First-principles data

gamma-germanium monoselenide (P63mc, hexagonal), Au-for-Ge substitution (site 1 of 2), substitution level 1/16 by r2SCAN+rVV10 => ΔE_sub 0.62 eV
cubic TiMnRuAl (F-43m, cubic), Zn-for-Mn substitution, substitution level 1/8 by r2SCAN+rVV10 (remark: doubtful: it includes the strain energy of another functional's geometry) => ΔE_sub -0.09 eV
ilmenite-type ZnGeO3 (R-3), As substituting for Ge, 1 in 8 by LDA (remark: doubtful: it includes the strain energy of another functional's geometry) => ΔE_sub 3.14 eV
Zr2S3Se, Cl substituting for S (site 1 of 3) in a sheet, 1 in 18 by PET-OMAD-S (machine-learned potential) => ΔE_sub -0.64 eV
orthorhombic Hf3Co3Ga (Cmcm, orthorhombic), Si-for-Ga substitution, substitution level 1/6 by BEEF-vdW (remark: doubtful: it includes the strain energy of another functional's geometry) => ΔE_sub -0.51 eV
monoclinic In3Ga5Se6S2 (Pm, monoclinic), Zn-for-Ga substitution (site 4 of 5), substitution level 1/10 by HSE06+D3(BJ) (remark: doubtful: it includes the strain energy of another functional's geometry) => ΔE_sub 0.87 eV
trigonal TaNb2Fe8Al (P3m1, trigonal), Cu-for-Fe substitution (site 2 of 4), substitution level 1/24 by r2SCAN+rVV10 => ΔE_sub 0.42 eV
NbOI3 (C2), V substituting for Nb, 1 in 6 by rVV10 => ΔE_sub 1.03 eV
monoclinic Sr2Zn2As3 (C2/m, monoclinic), Hg-for-Zn substitution (site 1 of 2), substitution level 1/12 by HSE06 => ΔE_sub 0.71 eV
bcc molybdenum, substitutional Pd, substitution level 1/32 by OFR2 (remark: doubtful: it includes the strain energy of another functional's geometry) => ΔE_sub 0.83 eV
orthorhombic SnGe5Si2 (Pmm2, orthorhombic), In-for-Sn substitution, substitution level 1/4 by HSE06 => ΔE_sub 0.67 eV
cubic WCr4Al (F-43m, cubic), Co-for-Cr substitution, substitution level 1/16 by vdW-DF-C09 (remark: doubtful: it includes the strain energy of another functional's geometry) => ΔE_sub 0.21 eV